Formula & Symmetry & Case & Theory & Remark & Result \\
\hline
gas-phase abstraction Ni(EtCp)2 + CH3 → Ni(cyclo[C(CHCH3)CHCHCHCH])(EtCp) + CH4 & - & - & ωB97X-D3(BJ) & spin-contaminated & ΔS‡ (298 K, 1 bar, doublet path, vs. separated reactants) -140.0 J/(mol K); ZPVE term in the enthalpy barrier for the doublet channel with respect to infinitely separated reactants -3.8 kJ/mol \\
BN & F$\bar{4}$3m & nitrogen vacancy defect (Vac$_\text{N}$), net spin 1 μB at charge 0 and 0 μB at charge -1 & HSE & - & mass-weighted atomic displacement between the relaxed 0 and -1 charge states 1.64 amu^½ Å; largest shift in atomic position between the relaxed 0 and -1 charge states 0.23 Å \\